Computed values

crystal  space group  case  method  remark  result
P4/mbm YB4(001) on I41/a CaWO4(001)  -  -  r2SCAN+rVV10  -  smallest cross-interface atomic separation 2.16 angstrom; interface dipole potential -0.376 eV
junction between InGaP (In fraction 0.5) and In₀.₀₆₂₅Al₀.₂₅Ga₀.₆₈₇₅P, (001) orientation, at the in-plane lattice constant of GaAs  -  -  HSE06 with spin–orbit coupling  -  electron barrier from In₀.₅Ga₀.₅P into In₀.₀₆₂₅Al₀.₂₅Ga₀.₆₈₇₅P -0.144 eV; hole barrier from In₀.₅Ga₀.₅P into In₀.₀₆₂₅Al₀.₂₅Ga₀.₆₈₇₅P -0.0253 eV; calculated E_g(In₀.₅Ga₀.₅P) 1.94 eV; calculated E_g(In₀.₀₆₂₅Al₀.₂₅Ga₀.₆₈₇₅P) 1.77 eV
P-62m Pd2Si(10-10) on Cmm2 V2MoO8(010)  -  -  r2SCAN+rVV10  -  smallest cross-interface atomic separation 1.68 angstrom; interface dipole potential -1.65 eV
InSe(0001) (P6₃/mmc) with a V(110) (Im3̄m) overlayer  -  -  r2SCAN+rVV10  this method failed a lab check: work of separation  work per unit area to separate the interface into two free surfaces 2.08 J m⁻²
Co2CuGe2  P-6m2  -  DFT-r2SCAN  -  theoretical density 8.20 g/cc; decomposition energy ΔE_d (compound minus competing phases) 210 meV per atom; E_coh per atom 4.09 eV atom⁻¹; Fermi-level density of states 0.34 per eV per atom
LaCuOS(102) (P4/nmm) with a TaSi₂(0001) (P6₄22) overlayer, fit 3  -  -  r2SCAN+rVV10  this method failed a lab check: work of separation  work per unit area to separate the interface into two free surfaces 1.64 J m⁻²
SrTa₂O₆(100) (Pnma) with a CeO₂(110) (Fm3̄m) overlayer  -  -  r2SCAN+rVV10  -  work per unit area to separate the interface into two free surfaces 1.32 J m⁻²; smallest cross-interface atomic separation 2.39 angstrom; interface dipole potential -0.109 eV
AlGa₃N₄(010) (Cm) [wurtzite (11-20)] with a Sb(0001) (R3̄m) overlayer  -  -  r2SCAN+rVV10  -  smallest cross-interface atomic separation 2.26 angstrom; interface dipole potential -0.392 eV
MoO₂(101̄) (P2₁/c) with a Pt₂Si₃(0001) (P6₃/mmc) overlayer  -  -  r2SCAN+rVV10  -  work per unit area to separate the interface into two free surfaces 2.27 J m⁻²; smallest cross-interface atomic separation 1.66 angstrom; contact potential difference -0.497 eV
bilayer with PtSeTe on top of WTe₂  -  -  r2SCAN+rVV10  -  interlayer adhesion energy 15.7 meV Å⁻²; interfacial distance 3.83 angstrom; interface dipole energy 0.0967 eV
Fd-3m CoAl2O4(100) on Fd-3m Si(110), fit 3  -  -  r2SCAN+rVV10  -  work per unit area to separate the interface into two free surfaces 2.68 J m⁻²; smallest cross-interface atomic separation 1.68 angstrom; interface dipole potential 0.908 eV
HfO₂(111) (Fm3̄m) with a Co₂Si(001) (Pnma) overlayer  -  -  r2SCAN+rVV10  -  smallest cross-interface atomic separation 1.79 angstrom; interface dipole potential 0.312 eV
RhTe(101̄0) (P6₃/mmc)/Ca₃SiO(100) (Pnma)  -  -  r2SCAN+rVV10 with HSE06 band edges  this method failed a lab check: a barrier's change between two metals on one substrate  Schottky barrier Φ_n 0.824 eV; Schottky barrier Φ_p -0.270 eV
bilayer with CdBr₂ on top of MoTe₂  -  -  r2SCAN+rVV10 with HSE06 band edges  this method failed a lab check: barrier for holes  hole barrier from MoTe₂ into CdBr₂ 2.83 eV
Fm-3m Ag(111) on Fm-3m Ni(111)  -  -  r2SCAN+rVV10  -  work per unit area to separate the interface into two free surfaces 2.82 J m⁻²; smallest cross-interface atomic separation 2.50 angstrom; contact potential difference -0.422 eV
rhombohedral Y₃InO₆  R3̄, No. 148  partner: Ag(001), face: (2 1 4)  a learned potential, on a structure that it relaxed and DFT didn't  -  ML force field W_adh for the interface with Ag(001) (MLFF-optimised structure, not re-optimised by DFT) 0.78 J m⁻²; W_ad/W_coh with Ag(001) (MLIP energies and geometry, not DFT-relaxed) 0.30; ML-potential excess energy per unit area of the interface with Ag(001) (relaxed with the same potential only, not with DFT) 2.01 J m⁻²
GeO₂(110) (P4₂/mnm) with a ZnSe(110) (F4̄3m) overlayer  -  -  r2SCAN+rVV10  -  work per unit area to separate the interface into two free surfaces 0.311 J m⁻²; smallest cross-interface atomic separation 2.11 angstrom; interface dipole potential 0.0304 eV
Fm-3m ThO2(111) on Fm-3m BaF2(111)  -  -  r2SCAN+rVV10  -  work per unit area to separate the interface into two free surfaces 0.465 J m⁻²; smallest cross-interface atomic separation 2.39 angstrom; interface dipole potential 0.893 eV
MgO(110)/In(101) interface  -  -  r2SCAN+rVV10 with HSE06 band edges  -  Schottky barrier Φ_n 2.81 eV
FeGa₃(001) (P4₂/mnm) with an Al(100) (Fm3̄m) overlayer  -  -  r2SCAN+rVV10  -  smallest cross-interface atomic separation 2.41 angstrom; interface dipole potential -0.0410 eV
Pm-3m VRh3(100) on Cmcm Sr2Ta2O7(010)  -  -  r2SCAN+rVV10  this method failed a lab check: work of separation  work per unit area to separate the interface into two free surfaces 1.27 J m⁻²
P63/mmc PdTe(10-10) on F-43m ZnTe(100)  -  -  r2SCAN+rVV10 with HSE06 band edges  this method failed a lab check: a barrier's change between two metals on one substrate  Schottky barrier Φ_n 1.15 eV; Schottky barrier Φ_p 0.880 eV
Au(100) (Fm3̄m)/Ba₂CaWO₆(001) (I4/m)  -  -  r2SCAN+rVV10 with HSE06 band edges  this method failed a lab check: a barrier's change between two metals on one substrate  Schottky barrier Φ_n 1.52 eV; Schottky barrier Φ_p 2.73 eV
Sr₄P₂O(001) (I4/mmm) with a GaBO₃(101̄4) (R3̄c) overlayer  -  -  r2SCAN+rVV10  -  work per unit area to separate the interface into two free surfaces 1.02 J m⁻²; smallest cross-interface atomic separation 2.28 angstrom; interface dipole potential 0.425 eV